With DFT (PBEsol), we obtain for Mg migration along the Σ5 (210)[001] symmetric tilt grain boundary in fcc Ir (remark: the same calculation in r2SCAN missed its lab check) a Mg_Ir–V_Ir pair migration barrier along [001] of 2.44 eV, a Mg_Ir–V_Ir pair migration barrier along [1-20] of 2.65 eV, a migration activation energy E<sub>m</sub> of interstitial(cy) Mg parallel to [001] of 1.71 eV and a migration activation energy E<sub>m</sub> of interstitial(cy) Mg parallel to [1-20] of 2.12 eV.